First-principles data

AlHF$_2$ (Cc, monoclinic) was studied in r²SCAN, where its hole self-trapping energy equals 1.36 eV and its depth of the self-trapped hole's level equals 4.26 eV. ThFe$_2$Si$_2$ (I4/mmm, tetragonal) was studied in r²SCAN, where its largest atomic moment equals 2.31 μB, its magnetisation equals 0.00 T, its size of the spin polarisation at Fermi level equals 0.0 % and its lead of parallel spins over the best other order equals -43 meV per magnetic atom. SrHgCdF$_6$ (P3m1, trigonal) was studied in r²SCAN, where its magnetic moment equals 0.0 μB/atom. Rb3NaW2O8 (P-3m1) was studied in r²SCAN, where its density equals 4.98 g/cm³, its energy above competing phases equals 1 meV/atom and its cohesive energy equals 5.36 eV/atom. A (11$\bar{2}$1) slab of La$_3$PdAg$_2$In$_3$ (P$\bar{6}$2m, hexagonal) was studied in PET-MAD, where its adsorption energy of whole N2 by a learned potential, which relaxed the structures equals -1.29 eV. Within the study of a defect in HSE06 (on r2SCAN+rVV10's structures), P on S's site in Li2Cu2SiS4 (Pnma) is found to have a defect's acceptor level by HSE06, above the valence-band top of 0.68 eV and a defect's deepest level by HSE06, from the nearer band edge of 0.68 eV. TlPbLaF$_6$ (Cmcm, orthorhombic) was studied in r²SCAN, where its calculated least direct gap equals 4.77 eV. the −0.5%-strained H$_2$N–Si–Si–OCH$_3$ dimer configuration was studied in Quantum ESPRESSO (PBE, equivalent core), where its O 1s shift equals -0.03 eV and its Si 2p shift of the left atom equals 0.66 eV. Cu$_2$ZrCl$_6$ (C2, monoclinic) was studied in r²SCAN, where its volume equals 24 Å³/atom. silver containing trace gallium at 550 °C under an applied +0.4 GPa was studied in our DFT code (LDA) (remark: positive pressure is hydrostatic tension), where its solute-vacancy binding energy equals 0.0923 eV, its exchange barrier equals 0.376 eV and its log10 of the solute's D in cm²/s equals -12.59. Within r²SCAN, UCu$_4$Au (F$\bar{4}$3m, cubic) is found to have a formation energy of -0.1 eV/atom. Within optB86b-vdW, CsPt (R$\bar{3}$m, rhombohedral) is found to have a magnetic moment of 0.0 μB/atom. Within r²SCAN, Y2MgGe2 (P4/mbm) is found to have a density of 5.16 g/cm³, an energy above competing phases of -26 meV/atom, a cohesive energy of 4.42 eV/atom and a states at Fermi level of 0.25 per eV per atom. As measured, HfGeTe (P4/nmm) has a density of 9.88 g/cm³ (tetragonal, X-ray density). Within r2SCAN+rVV10, HfGeTe (P4/nmm, tetragonal) is found to have a density of 9.17 g/cm³, an energy above competing phases of -33 meV/atom, a cohesive energy of 5.20 eV/atom and a states at Fermi level of 0.19 per eV per atom. Within r²SCAN, CdBe$_2$SiSe$_5$ (P1, triclinic) is found to have a volume of 22 Å³/atom. PbInF$_7$ (P$\bar{1}$, triclinic) was studied in G0W0 from r2SCAN, where its calculated band gap by G0W0 equals 5.03 eV.